Co3Zn2 (R-3m) by r²SCAN (remark: metallic, and in good metals electrons carry most of the heat) -> B/G 2.38, speed of sound (longitudinal) 5.39 km s⁻¹, transverse sound velocity 2.80 km s⁻¹, Debye-averaged speed of sound 3.13 km s⁻¹, θ_Debye 410 K, glass limit of κ_lat 1.2 W/m-K